Simulation summary

Compound, Symmetry, System, Theory, Remark, Result
ordered Hf2Sn0.5Ge0.5 (101), "P4/mcc, tetragonal", slab thickness = 8.4 Å, optPBE-vdW, -, electron work function 3.83 eV
Zr4N3 (zirconium nitride), "P-1, triclinic", "Hf substitutional on Zr (5-fold site), 1 out of 16", WC, -, density of states within about 0.4 eV of the Fermi energy 0.377 states/eV per atom
SrPd6Sb4 (strontium palladium antimonide), "P-6m2, hexagonal", "K substitutional on Sr, 1 out of 6", DFT (r2SCAN), doubtful: it includes the strain energy of another functional's geometry, energy of substitution 1.54 eV
SrWO4 (strontium tungsten oxide), -, "thin (010)-oriented layer, film thickness ~12 Å, plane indexed on the ordered lattice, Se replacing the outermost O atoms", hybrid DFT (HSE06), -, conduction band minimum below the vacuum level 4.11 eV
Hf2CSe, "R3m, rhombohedral", -, PET-OMAD-S (machine-learned potential), -, modulus of rigidity (Hill average) 108.4 GPa; Young's modulus (Voigt–Reuss–Hill average) 264.9 GPa; elastic stiffness constant C11 277.2 GPa; elastic stiffness constant C12 78.83 GPa; elastic stiffness constant C13 101.0 GPa; elastic stiffness constant C33 321.4 GPa
V-Cr compound V4Cr, "R-3m, rhombohedral", "(10-11) surface plane, slab thickness = 3.4 Å", DFT (PBEsol), -, electron work function 3.79 eV
InGa5AlAs7 (indium gallium aluminum arsenide), "R3m, rhombohedral", "neutral vacant Ga site (site 1 of 5), 42 atoms/cell", DFT (PBEsol), "doubtful: the moment doesn't fit the electron count, so bands are partly filled on this k-mesh", calculated energy gap between occupied and unoccupied states 0.000 eV
SrRhF6, R-3m, "(11-20) surface, 7.2 Å film", DFT (PBEsol), -, surface energy γ 0.16 J/m^2
ordered BeSiP1.5As0.5, "C2, monoclinic", "Sb substitutional on As, 1 out of 6", DFT (r2SCAN), -, unit-cell parameter a 11.56 angstrom; b-axis lattice constant 5.187 angstrom; lattice parameter c 5.193 angstrom; ⟨d⟩ from the doped site to its 4 NNs 2.437 angstrom; change in cell volume per atom 1.137 %
MnFe2Ni3, Amm2, "(110) surface, 3.7 Å film", DFT (r2SCAN), -, electron work function 3.87 eV
HfZr3MoC5 (hafnium zirconium molybdenum carbide), "R3m, rhombohedral", "F substitutional on C (site 3 of 5), 1 out of 15", DFT (PBEsol), -, energy of substitution -3.32 eV
Nb4SiBi2 (101), "I4/mcm, tetragonal", slab thickness = 11.1 Å, hybrid DFT (HSE06), -, density of states within about 0.2 eV of the Fermi energy 0.528 states/eV per atom
Nb-Ni compound NbNi2, "I4/mmm, tetragonal", "(001) surface plane, slab thickness = 7.8 Å", HSEsol, -, density of states within about 0.2 eV of the Fermi energy 0.722 states/eV per atom
Zr-Sn compound Zr2Sn, "Pnma, orthorhombic", "(100) surface plane, slab thickness = 8.9 Å", hybrid DFT (HSE06), -, calculated band gap 0.00 eV
PtNi6Ge (platinum nickel germanide), "P-6m2, hexagonal", -, PBEsol+DMFT, -, max. long-lived d moment (PM state) 0.236 μ_B; maximum equal-time d-shell moment 1.033 μ_B
ordered Ga0.8Al0.2As0.2Sb0.8, "Imm2, orthorhombic", "neutral antisite Al on the Sb sublattice (site 1 of 4), 30 atoms/cell", DFT (r2SCAN), "doubtful: the moment doesn't fit the electron count, so bands are partly filled on this k-mesh", total magnetic moment per cell 0.630 μ_B; largest on-site spin moment 0.088 μ_B